First-principles data

the Ir(111)/double-layer graphene coincidence interface containing P (one solute in every 0.83 nm², 13:16 surface cells coincident, 13.9° twist, graphene lattice strained by -0.5% and -0.5%) was studied in rev-vdW-DF2 (remark: the same calculation in r2SCAN missed its lab check; an idealized interface, with no sites tried inside the graphene), where its effect of solute on work of separation, per solute atom, Rice-Wang (positive = cohesion-enhancing, negative = embrittling), Ir-side fracture surface carrying the solute equals -1.11 eV. Ag substituting for Cu at the (112)[1-10] symmetric tilt grain boundary in θ-CuAl2 (one solute atom per 0.83 nm²) was studied in RPBE (remark: not checked against measurements; the fracture surfaces are metastable), where its Δ(2γ_int) per solute atom in the Rice-Wang model, solute in the as-cleaved position (negative = embrittling) equals -0.28 eV. Within GGA-PBEsol, Si at the fcc Cu Σ27(115)[1-10] symmetric tilt grain boundary (1 solute atom per 1.00 nm²) (remark: only its sign in r2SCAN was checked against measurements) is found to have a Δ(2γ_int) per solute atom in the Rice-Wang model, solute in the as-cleaved position (negative = embrittling) of -0.08 eV. Within RPBE, the Ag_W substitutional defect at the (112) symmetric [1-10]-tilt grain boundary in C11b WSi2 (1 solute atom per 0.82 nm²) (remark: not checked against measurements) is found to have a Rice-Wang change in work of separation per solute atom, solute at its most stable site on either fracture surface (negative if embrittling) of -1.94 eV. Zr located at the Σ5 (001) twist grain boundary of bcc Mo (1 solute atom per 0.99 nm²) was studied in r²SCAN (remark: only its sign was checked against measurements), where its Δ(2γ_int) per solute atom in the Rice-Wang model, solute in the as-cleaved position (negative = embrittling) equals -0.53 eV and its change in the Griffith work of interfacial separation due to the solute (solute left at the site where cleavage finds it) equals -0.09 J m-2. Within RPBE, P substituting for Si at the coincidence interface of tetragonal WSi2(110) with N-terminated TiN(111) (one solute atom per 0.71 nm², matched at 4:9 surface cells, rotated by 0.2°, TiN strained by 1.2% and 0.4%) (remark: the same calculation in r2SCAN missed its lab check; an idealized interface, with no sites tried inside the TiN; the fracture surfaces are metastable) is found to have a Rice-Wang change in cleavage work per impurity atom (negative when embrittling), impurity left on the WSi2 side of the cleaved interface of -1.04 eV. W substituting for Si at the Σ11 (113)[1-10] symmetric tilt grain boundary in fluorite NiSi2 (one solute atom per 0.72 nm²) was studied in RPBE (remark: not checked against measurements; the cut leaves faces that lie above the crystal's plain ones), where its Rice-Wang change in work of separation per solute atom, solute at its most stable site on either fracture surface (negative if embrittling) equals 0.98 eV. interstitial H at the coincidence interface of tetragonal MoSi2(110) with β-Si3N4(0001) (solute coverage 1 atom per 0.53 nm², 3:1 coincidence cell, 29.9° rotation, Si3N4 strained 3.1% and 2.8%) was studied in RPBE (remark: the same calculation in r2SCAN missed its lab check; an idealized interface, with no sites tried inside the Si3N4; the fracture surfaces are metastable), where its Rice-Wang change in cleavage work per impurity atom (negative when embrittling), impurity left on the MoSi2 side of the cleaved interface equals 0.44 eV. Within RPBE, Cr segregated to the coincidence interface between Ru(0001) and Si-terminated 3C-SiC(111) (solute coverage 1 atom per 0.76 nm², 4:3 coincidence cell, 30° rotation, SiC strained 1.4% and 1.4%) (remark: the same calculation in r2SCAN missed its lab check; an idealized interface, with no sites tried inside the SiC) is found to have an effect of solute on work of separation, per solute atom, Rice-Wang (positive = cohesion-enhancing, negative = embrittling), Ru-side fracture surface carrying the solute of -0.21 eV. Ni at the Rh(111)/N-terminated wurtzite AlN(000-1) coincidence interface (solute coverage 1 atom per 0.75 nm², 4:3 coincidence cell, 30° rotation, AlN strained -0.1% and -0.1%) was studied in r²SCAN (remark: this method missed its lab check; an idealized interface, with no sites tried inside the AlN), where its effect of solute on work of separation, per solute atom, Rice-Wang (positive = cohesion-enhancing, negative = embrittling), Rh-side fracture surface carrying the solute equals 0.14 eV and its Δ(2γ_int), solute on the Rh fracture surface equals 0.03 J m-2. interfacial Ti replacing Al in the CSL-matched NiAl(110)/AlN(000-1) interface with N-terminated wurtzite AlN (solute coverage 1 atom per 0.93 nm², 8:11 coincidence cell, 12.4° rotation, AlN strained 3.7% and -2.7%) was studied in GGA-PBEsol (remark: the same calculation in r2SCAN missed its lab check; an idealized interface, with no sites tried inside the AlN; the conductor would break within itself first), where its Rice-Wang change in cleavage work per impurity atom (negative when embrittling), impurity left on the NiAl side of the cleaved interface equals 0.45 eV. Si solute atom at the Σ9 (221) symmetric tilt grain boundary about the [1-10] axis in body-centred cubic W (1 solute atom per 0.90 nm²) was studied in r²SCAN (remark: only its sign was checked against measurements), where its Rice-Wang change in work of separation per solute atom, solute at its most stable site on either fracture surface (negative if embrittling) equals -0.36 eV and its ΔW_sep per unit area with the solute on its preferred fracture surface, at the most stable site equals -0.06 J m-2. Within GGA-PBEsol, Ge at the coincidence interface between Ru(0001) and β-Si3N4(0001) (solute coverage 1 atom per 1.58 nm², 25:3 coincidence cell, 30° rotation, Si3N4 strained 2.6% and 2.6%) (remark: the same calculation in r2SCAN missed its lab check; an idealized interface, with no sites tried inside the Si3N4; the fracture surfaces are metastable; includes a transfer of charge that parted faces wouldn't have) is found to have a Rice-Wang change in cleavage work per impurity atom (negative when embrittling), impurity left on the Si3N4 side of the cleaved interface of 1.13 eV. Within RPBE, In segregated to the coincidence interface between Mo(110) and Si-terminated 3C-SiC(111) (solute coverage 1 atom per 0.84 nm², 6:5 coincidence cell, 19.5° rotation, SiC strained 2.3% and 0.2%) (remark: the same calculation in r2SCAN missed its lab check; an idealized interface, with no sites tried inside the SiC; includes a transfer of charge that parted faces wouldn't have) is found to have a Rice-Wang change in cleavage work per impurity atom (negative when embrittling), impurity left on the SiC side of the cleaved interface of -2.49 eV. Within r²SCAN, Mn at the (21-31) twin boundary in hcp Ru (one solute atom per 0.93 nm²) (remark: only its sign was checked against measurements; the host has moments that may be an artifact) is found to have a Rice-Wang change in work of separation per solute atom, solute at its most stable site on either fracture surface (negative if embrittling) of -0.86 eV and a ΔW_sep per unit area with the solute on its preferred fracture surface, at the most stable site of -0.15 J m-2. H in an interstitial site at the (11-22) twin boundary of WC-structured TaN (1 solute atom per 0.84 nm²) was studied in RPBE (remark: not checked against measurements), where its Rice-Wang change in work of separation per solute atom, solute at its most stable site on either fracture surface (negative if embrittling) equals -0.63 eV. Within RPBE, C in place of Si at the MoSi2(110) (tetragonal) / TaN(0001) (WC-type, Ta-terminated) coincidence interface (solute coverage 1 atom per 0.71 nm², 4:9 coincidence cell, 0.1° rotation, TaN strained 2.8% and 2.5%) (remark: the same calculation in r2SCAN missed its lab check; an idealized interface, with no sites tried inside the TaN; the conductor would break within itself first) is found to have a Rice-Wang change in cleavage work per impurity atom (negative when embrittling), impurity left on the MoSi2 side of the cleaved interface of 0.84 eV. the Mo(110)/double-layer graphene coincidence interface containing Ni (one solute in every 1.12 nm², 16:22 surface cells coincident, 6.2° twist, graphene lattice strained by -0.1% and -2.6%) was studied in RPBE+D4 (remark: the same calculation in r2SCAN missed its lab check; an idealized interface, with no sites tried inside the graphene; its dispersion energy is unsure; its electronic state is unsure), where its effect of solute on work of separation, per solute atom, Rice-Wang (positive = cohesion-enhancing, negative = embrittling), Mo-side fracture surface carrying the solute equals 0.06 eV. W substituting for Ni at the Σ5 (210)[001] symmetric tilt grain boundary in CsCl-type NiAl (one solute atom per 0.73 nm²) was studied in r²SCAN (remark: not checked against measurements; the host has moments that may be an artifact), where its Rice-Wang change in work of separation per solute atom, solute at its most stable site on either fracture surface (negative if embrittling) equals -0.21 eV, its ΔW_sep per unit area with the solute on its preferred fracture surface, at the most stable site equals -0.05 J m-2 and its fracture-surface segregation energy, lowest over the sites of both surfaces, relative to substitutional solute in bulk NiAl (negative = attractive) equals -0.57 eV. Within RPBE, interstitial N in the coincidence interface of θ-CuAl2(001), terminated by Al, with WC-type TaN(0001), terminated by Ta (solute coverage 1 atom per 1.08 nm², 3:15 coincidence cell, 15° rotation, TaN strained 0.1% and -3.7%) (remark: the same calculation in r2SCAN missed its lab check; an idealized interface, with no sites tried inside the TaN; the conductor would break within itself first; the fracture surfaces are metastable) is found to have a Rice-Wang change in cleavage work per impurity atom (negative when embrittling), impurity left on the CuAl2 side of the cleaved interface of -0.02 eV. Within HSE, zirconium replacing Hf at the (100) twin boundary in monoclinic HfO2 (charge state 0, one solute atom per 1.10 nm²) (remark: not checked against measurements) is found to have a Rice-Wang change in work of separation per solute atom, solute at its most stable site on either fracture surface (negative if embrittling) of -0.16 eV. Within RPBE, Cu at the Mo(110)/TaN(0001) coincidence interface with N-terminated WC-type TaN (solute coverage 1 atom per 1.05 nm², 15:14 coincidence cell, 0.4° rotation, TaN strained 1.4% and -0.7%) (remark: the same calculation in r2SCAN missed its lab check; an idealized interface, with no sites tried inside the TaN; the fracture surfaces are metastable) is found to have an effect of solute on work of separation, per solute atom, Rice-Wang (positive = cohesion-enhancing, negative = embrittling), Mo-side fracture surface carrying the solute of -1.02 eV. the Ir(111)/bcc Ta(110) CSL heterointerface containing Co (solute coverage 1 atom per 0.77 nm², 6:5 coincidence cell, 19.5° rotation, Ta strained 0.8% and -1.3%) was studied in RPBE (remark: the same calculation in r2SCAN missed its lab check; an idealized interface, with no sites tried inside the Ta; the conductor would break within itself first), where its effect of solute on work of separation, per solute atom, Rice-Wang (positive = cohesion-enhancing, negative = embrittling), Ta-side fracture surface carrying the solute equals 0.04 eV. Cl substituting for Sc at the coincidence interface of Al3Sc(111) with N-terminated wurtzite AlN(000-1) (one solute atom per 1.16 nm², matched at 4:13 surface cells, rotated by 13.9°, AlN strained by 3.2% and 3.2%) was studied in r²SCAN (remark: this method missed its lab check; an idealized interface, with no sites tried inside the AlN; a lower, rearranged form isn't counted; the conductor would break within itself first; the fracture surfaces are metastable; includes a transfer of charge that parted faces wouldn't have), where its Rice-Wang change in cleavage work per impurity atom (negative when embrittling), impurity left on the AlN side of the cleaved interface equals 0.26 eV and its areal change in work of separation caused by the solute (negative if embrittling), solute on the AlN fracture surface equals 0.04 J m-2. Mg_Al at the Σ5 (310)[001] STGB of CsCl-type IrAl (1 solute atom per 0.85 nm²) was studied in RPBE (remark: not checked against measurements), where its Rice-Wang change in work of separation per solute atom, solute at its most stable site on either fracture surface (negative if embrittling) equals 0.03 eV. phosphorus substituted on an Ni site at the coincidence interface of Pnma NiSi(010) with bilayer graphene (one solute in every 1.13 nm², 4:21 surface cells coincident, 12.6° twist, graphene lattice strained by 2.4% and 1%) was studied in rev-vdW-DF2 (remark: the same calculation in r2SCAN missed its lab check; an idealized interface, with no sites tried inside the graphene), where its Rice-Wang change in cleavage work per impurity atom (negative when embrittling), impurity left on the NiSi side of the cleaved interface equals -0.70 eV. Within r²SCAN, Zr_Al at the Σ5 (310)[001] STGB of CsCl-type RhAl (1 solute atom per 0.84 nm²) (remark: not checked against measurements) is found to have a Rice-Wang change in work of separation per solute atom, solute at its most stable site on either fracture surface (negative if embrittling) of 0.15 eV, a ΔW_sep per unit area with the solute on its preferred fracture surface, at the most stable site of 0.03 J m-2 and a fracture-surface segregation energy, lowest over the sites of both surfaces, relative to substitutional solute in bulk RhAl (negative = attractive) of -1.05 eV. Cl substituting for Ir at the coincidence interface of IrAl(110) with O-terminated α-quartz SiO2(0001) (one solute atom per 1.27 nm², matched at 10:6 surface cells, rotated by 0°, SiO2 strained by 1.4% and -0.6%) was studied in RPBE (remark: the same calculation in r2SCAN missed its lab check; an idealized interface, with no sites tried inside the SiO2; the partner has distorted; the fracture surfaces are metastable; a lower, rearranged form isn't counted; the conductor would break within itself first; the bare oxygen-rich face may have a lower form), where its Rice-Wang change in cleavage work per impurity atom (negative when embrittling), impurity left on the IrAl side of the cleaved interface equals -1.95 eV. interfacial Au in the Mo(110)/N-TiN(111) coincidence interface (N-terminated TiN) (solute coverage 1 atom per 0.98 nm², 14:13 coincidence cell, 0.8° rotation, TiN strained 0.2% and -2.7%) was studied in r²SCAN (remark: this method missed its lab check; an idealized interface, with no sites tried inside the TiN; the fracture surfaces are metastable), where its Rice-Wang change in cleavage work per impurity atom (negative when embrittling), impurity left on the TiN side of the cleaved interface equals 0.97 eV and its areal change in work of separation caused by the solute (negative if embrittling), solute on the TiN fracture surface equals 0.16 J m-2. Within GGA-PBEsol, the Cu(111)/bcc Ta(110) CSL heterointerface containing La (solute coverage 1 atom per 0.78 nm², 14:10 coincidence cell, 10.2° rotation, Ta strained 3.1% and -2.7%) (remark: the same calculation in r2SCAN missed its lab check; an idealized interface, with no sites tried inside the Ta; the conductor would break within itself first) is found to have an effect of solute on work of separation, per solute atom, Rice-Wang (positive = cohesion-enhancing, negative = embrittling), Cu-side fracture surface carrying the solute of -2.33 eV. Within RPBE, Zr at the Rh(111)/TaN(0001) coincidence interface with Ta-terminated WC-type TaN (solute coverage 1 atom per 1.00 nm², 16:13 coincidence cell, 13.9° rotation, TaN strained 1.5% and 1.5%) (remark: the same calculation in r2SCAN missed its lab check; an idealized interface, with no sites tried inside the TaN; the conductor would break within itself first) is found to have an effect of solute on work of separation, per solute atom, Rice-Wang (positive = cohesion-enhancing, negative = embrittling), Rh-side fracture surface carrying the solute of -0.21 eV. Within GGA-PBEsol, grain-boundary O in bcc Ta, S3 (112)[1-10] symmetric tilt boundary (1 solute atom per 0.80 nm²) (remark: only its sign in r2SCAN was checked against measurements) is found to have a Δ(2γ_int) per solute atom in the Rice-Wang model, solute in the as-cleaved position (negative = embrittling) of -0.76 eV.